compound  space group  system  functional  remark  result
amorphous SiO2 with 4.1 Si-CH3 per nm²  -  etch step (*O)2Si(CH3)2 + HF(g) + H2O(g) → (*O)2SiF(CH3) + CH4(g) + H2O(g) (HF replacing CH3, with H2O as the proton's relay), at the Si that starts bonded to O at 1.64, O at 1.65, C at 1.84 and C at 1.85 Å, whose 1.85 Å bond breaks, 1.45 nm² cell  r2SCAN+rVV10  not checked against measurements; one patch of a glass that a learned potential made; one site of one small amorphous model  ΔE<sub>ads</sub> of the co-adsorbed reactant pair (negative if favorable) -1.03 eV; reaction energy E<sub>rxn</sub> (separated reactants to separated products, best of the sites sampled) -2.34 eV
SiC  P63mc  Cu on Si's site at the C core of the basal 90° Shockley partial, 4H polytype, Burgers vector 1/3⟨1-100⟩, line along ⟨11-20⟩, glide plane (0001), core structure: glide set, with the double-period reconstruction, one defect per 12.3 Å of line  HSE06 on r2SCAN geometries  not checked against measurements  charge transition level ε(-1/-2) in the bulk, relative to the VBM 1.87 eV; charge transition level ε(-2/-3) in the bulk, relative to the VBM 2.77 eV
H-terminated Si(100)-(2×1), one H per dimer atom, after substituting F for 6.8 H per nm²  -  reaction H(surface) + 1/2 F2(g) → F(surface) + 1/2 H2(g), 1.18 nm² cell  r2SCAN+rVV10  this method missed its lab check on metals  cumulative average reaction energy up to this coverage, starting from zero -3.79 eV
the reaction ScCp2Cl* → ScCp2* + Cl* on Al/Sc-terminated Al3Sc(111)  -  -  optB88-vdW//rev-vdW-DF2  the same calculation in rev-vdW-DF2 missed its lab check  transition-state energy relative to the adsorbed reactant 0.29 eV; apparent activation energy relative to the gas-phase reactant -1.22 eV
SiHCl on Si-terminated NbSi<sub>2</sub>(10-12)  -  -  RPBE//rev-vdW-DF2  the same calculation in rev-vdW-DF2 missed its lab check  ΔE<sub>form</sub> with SiH<sub>4</sub>, HCl and H<sub>2</sub> gases as the energy reference -1.16 eV
Al2La  Fd-3m  off-center Cl on Al's site  r2SCAN + defect scattering theory  not checked against measurements  residual resistivity per atomic percent in the dilute limit 41.3 μΩ cm per at.%
CH2 adsorbed on Al/Ni-terminated NiAl(110) precovered with 8.5 CH3 per nm²  -  0.94 nm² cell  RPBE//rev-vdW-DF2  the same calculation in rev-vdW-DF2 missed its lab check on clean surfaces; the layer rearranges into a higher form than its reference, and a lower one may exist  formation energy w.r.t. CH<sub>4</sub>(g) + H<sub>2</sub>(g) 2.79 eV; ΔΔE_ads vs. clean surface (positive = weaker binding) 0.83 eV
CH4 adsorbed on fluorinated rutile TiO2(110), with 5.2 terminal F and 5.2 bridging F per nm²  -  coverage 0.87 per nm², intact  rev-vdW-DF2//r2SCAN+rVV10  not checked against measurements; depends on the slab's thickness; the surface is metastable, as it has a lower form  energy of adsorption, negative when adsorption is favorable -0.11 eV
CC(O)CO on Mo(111)  -  -  r2SCAN+rVV10//rev-vdW-DF2  the same calculation in rev-vdW-DF2 missed its lab check  ΔE<sub>form</sub> with CH<sub>4</sub>, H<sub>2</sub>O and H<sub>2</sub> gases as the energy reference 3.01 eV
amorphous In-Ga-O with In:Ga = 1:1  -  O atom (bonded to 1 In and 2 Ga; 2.64 Å from the defect) at an O vacancy holding two H (charge 0; as two H on metals; the missing O was bonded to 1 In and 2 Ga; nearest metals Ga at 1.9 Å, Ga at 2.0 Å, In at 2.2 Å, In at 3.5 Å and Ga at 3.7 Å)  LAK on r2SCAN geometries  such values missed their lab check; a learned potential made the glass  ¹⁷O quadrupolar coupling constant C_Q 3.92 MHz
AlN, layered hexagonal, buckling suppressed by constraint, Ge dopant on 12.5% and compensating V<sub>cation</sub> on 4.17% of cation sites  -  stress-free, one quasi-random Al40Ge6N48 cell  LDA  not checked against measurements  lattice parameter a 3.275 Å; unit-cell dimension along the c axis 4.152 Å
amorphous InGaZnO<sub>4</sub> (a-InGaZnO<sub>4</sub>)  -  O atom (bonded to 2 In and 1 Ga; 3.44 Å from the defect) at an O vacancy (charge +2; the missing O was bonded to 2 Ga and 1 Zn; nearest metals Ga at 1.6 Å, Zn at 1.9 Å, Zn at 2.5 Å, Ga at 2.8 Å and Zn at 3.1 Å)  r2SCAN  not checked against measurements; a learned potential made the glass; includes a lasting rearrangement of the glass; without the cell's charged background, about 0.2 eV higher per unit of positive charge; with the core hole its sign may differ  initial-state ΔBE(O 1s) vs. the O mean in the defect-free film -0.11 eV; O 1s binding energy shift in the initial-state approximation, relative to the same atom without the defect 0.24 eV